Computed values

Task: estimate the r²SCAN result for an O atom (bonded to 1 In, 1 Ga and 1 Zn; 2.70 Å from the defect) at an O vacancy holding two H (charge 0; as two H on metals; the missing O was bonded to 1 In, 1 Ga and 2 Zn; nearest metals Ga at 1.8 Å, Zn at 2.1 Å, In at 2.4 Å, Zn at 2.6 Å and Ga at 3.3 Å) in amorphous In-Ga-Zn oxide (In:Ga:Zn = 1:1:4) (remark: not checked against measurements; a learned potential made the glass; with the core hole its sign may differ).
Answer: initial-state chemical shift of the O 1s binding energy from its mean in the defect-free film 0.11 eV and initial-state ΔBE(O 1s) vs. the same atom without the defect -0.10 eV

Q: What does HSE06 give for O interstitial near the interface between Al2O3 and Ga-terminated GaAs(001) (0.5 Å into the GaAs from interface 2, the lower cation-terminated (001) face of GaAs against Al2O3, bonded to 1 As + 1 Ga at charge 0, bonded to 1 Al + 2 Ga at charge -2, Fermi level at the VBM of GaAs, against O2 molecules) (remark: one site in one model; its depth differs with its charge; not checked against measurements)?
A: The ΔH_f (q = -1) is 0.56 eV and the ΔH_f (q = -2) is 0.88 eV.

Q: What does r²SCAN give for an O atom (bonded to 2 In and 1 Zn; 3.10 Å from the defect) at an O vacancy (charge 0; the missing O was bonded to 3 In and 1 Zn; nearest metals In at 1.9 Å, In at 2.2 Å, Zn at 2.5 Å, In at 2.6 Å and Ga at 3.2 Å) in amorphous InGaZnO_x (In/Ga/Zn molar ratio 4/1/1) (remark: not checked against measurements; a learned potential made the glass; with the core hole its sign may differ)?
A: The initial-state chemical shift of the O 1s binding energy from its mean in the defect-free film is -0.60 eV and the initial-state ΔBE(O 1s) vs. the same atom without the defect is 0.17 eV.

Task: estimate the HSE06 result for Fe on Zr's site in free-standing monolayer 1T-ZrS2 (remark: such sites, shapes and spins missed their lab check).
Answer: μ_spin, net, at charge +2 4 μ_B, minimum Fe–S distance for defect charge +2 2.28 Å, net Bader charge of Fe in the +2 charge state 1.31 e, μ_spin, net, at charge +1 5 μ_B, minimum Fe–S distance for defect charge +1 2.27 Å and net Bader charge of Fe in the +1 charge state 1.33 e

Task: estimate the HSE06 result for a Ga–Mo defect pair (Ga_In–Mo_In) in bixbyite In2O3 in Ia-3 (charge-state-specific ground-state geometry) (remark: the supercell may bias an open shell's anisotropy; not checked against measurements).
Answer: lowest principal value of the elastic dipole tensor for q = +1, E_F = E_VBM (positive = expansive) -14.6 eV, intermediate principal value of the elastic dipole tensor (positive = expansive) for charge state +1, Fermi level at the VBM -12.6 eV and maximum principal elastic dipole, charge +1, E_F − E_VBM = 0 (positive for expansion) -11.6 eV

Task: estimate the r2SCAN+rVV10 result for a single Mo adatom on bare C54-TiSi2(001) (remark: this method missed its lab check on barriers; the search for paths was incomplete; a lower route may have been missed; the adatom is metastable, as it's lower once it enters or rearranges the surface; it may sink or react before it hops; probably depends on the cell's size; the program warned about an electronic state; the thin slab distorts; the surface is metastable, as it has a lower form).
Answer: activation energy for adatom hopping along the easiest direction 0.421 eV

Q: What does HSE06//r2SCAN+rVV10 give for bare TiO2-terminated tetragonal SrTiO3(001) after adsorption of 7.4 HF per nm² (1.21 nm² surface cell) (remark: a rebuilt layer, which a real surface needn't reach)?
A: The ΔV_vac relative to the unmodified surface, referenced to the bulk-like potential in the slab interior is 0.15 eV.

Q: What does LDA on r2SCAN+rVV10 geometries give for an isolated slab with 8 metal-atom layers built from bulk ferroelectric Pca21 Hf0.5Zr0.5O2 in the (001) orientation (adsorbed OH⁻/H⁺ pairs at 1 per 26 Å² (anion on the positive face, cation on the negative), alternately stacked Hf and Zr planes, polar direction parallel to c) (remark: not checked against measurements; rough, as the bare film leaves this phase)?
A: The reaction energy relative to the bare film per pair of charges added to the surfaces, with uptake of H2O (negative if favorable) is -1.386 eV.

Q: What does r2SCAN+rVV10 give for the band of the O-H stretch of weakly hydrogen-bonded OH bonded to Si (one mode per cell) at the reacting site before the step O-SiMe3* + SiH(NMe2)3 → O-SiH(NMe2)2* + SiMe3(NMe2) (earlier: SiMe3(NMe2) binds at O-H and loses NMe2 as HNMe2) on Q³ α-cristobalite SiO2(101) surface (4.9 SiOH nm⁻²) (cell area 1.6 nm²) (remark: such values missed their lab check in r2SCAN+rVV10; rough for a hydrogen-bonded group)?
A: The anharmonic vibrational frequency in the Morse approximation is 3497 1/cm.

Q: What does optB88-vdW//rev-vdW-DF2 give for the reaction Rh(acac)(cod)* + O* → Rh(cod)* + CH3C(O)2CHC(CH3)O* on Rh(211) precovered with 7.9 O per nm² (1.78 nm² cell, acac: acetylacetonate, cod: 1,5-cyclooctadiene) (remark: the same calculation in rev-vdW-DF2 missed its lab check on clean surfaces' barriers; the surface itself rearranges; the layer rearranges into a higher form than its reference, and a lower one may exist; only an estimate, as no saddle converged)?
A: The barrier height from the separately adsorbed reactants is 1.81 eV.

Task: estimate the r²SCAN result for an O atom (bonded to 1 In, 1 Ga and 1 Zn; 3.09 Å from the defect) at interstitial H (charge -1; as a hydroxyl; nearest metals Ga at 2.3 Å, Zn at 2.6 Å, Ga at 2.6 Å, In at 2.8 Å and Zn at 2.9 Å) in amorphous InGaZnO_x (In/Ga/Zn molar ratio 1/4/1) (remark: such values missed their lab check; a learned potential made the glass; metals trap two of the electrons, and in HSE06 such forms are almost never as stable as charge +1; includes a lasting rearrangement of the glass).
Answer: ¹⁷O quadrupole coupling C_Q (eQV_zz/h) 4.37 MHz and EFG tensor asymmetry 0.32

Task: estimate the r²SCAN result for a Zn atom (bonded to 4 O; to 5 O without the defect; 2.59 Å from the defect) at an O vacancy (charge 0; the missing O was bonded to 2 In, 1 Ga and 1 Zn; nearest metals Ga at 1.4 Å, In at 2.0 Å, In at 2.2 Å, Zn at 2.6 Å and Ga at 3.2 Å) in amorphous In-Ga-Zn oxide (In:Ga:Zn = 3:1:1) (remark: not checked against measurements; a learned potential made the glass; it may ionize in a larger cell; with the core hole its sign may differ).
Answer: initial-state chemical shift of the Zn 1s binding energy from its mean in the defect-free film 0.49 eV and initial-state ΔBE(Zn 1s) vs. the same atom without the defect 0.20 eV

Q: What does r²SCAN give for Ge3N4 in P6_3/m (β-Si3N4 structure, (01-10)[0001] shear, other stress components relaxed)?
A: The ΔV/V_0 at shear strain γ = 1.4% is 0.0 %, the ΔV/V_0 at shear strain γ = 3.5% is 0.0 %, the ΔV/V_0 at shear strain γ = 7% is -0.1 %, the ΔV/V_0 at shear strain γ = 10.5% is -0.3 %, the ΔV/V_0 at shear strain γ = 14% is -0.7 % and the ΔV/V_0 at shear strain γ = 17.5% is -1.1 %.

Q: What does r²SCAN give for an O atom (bonded to 1 In and 2 Ga at 1.83 to 2.10 Å) in amorphous InGaO_x (In/Ga = 1/5) (pristine structure from quench run 5) (remark: such values missed their lab check; a learned potential made the glass)?
A: The ¹⁷O quadrupole coupling C_Q (eQV_zz/h) is 5.10 MHz and the EFG tensor asymmetry is 0.33.

Task: estimate the r²SCAN result for an O atom (bonded to 3 Ga; 3.34 Å from the defect) at interstitial H (charge -1; as H on metal; nearest metals Ga at 1.6 Å, In at 1.9 Å, Ga at 2.9 Å, In at 3.3 Å and Ga at 3.4 Å) in amorphous InGaZnO_x (In/Ga/Zn molar ratio 2/3/1) (remark: not checked against measurements; a learned potential made the glass; usually not the lowest form at this charge; includes a lasting rearrangement of the glass; without the cell's charged background, about 0.2 eV higher per unit of positive charge; with the core hole its sign may differ).
Answer: initial-state chemical shift of the O 1s binding energy from its mean in the defect-free film 0.50 eV and initial-state ΔBE(O 1s) vs. the same atom without the defect 0.03 eV

Task: estimate the HSE06 on r2SCAN+rVV10 geometries result for Y,P co-doped antipolar orthorhombic Pbca Hf0.5Zr0.5O2 with 3.12% Y and 3.12% P on the cation sites (fully relaxed, single Hf15Zr15YPO64 SQS) (remark: not checked against measurements).
Answer: relative energy (polar Pca2_1 phase = 0) 4.6 meV per formula unit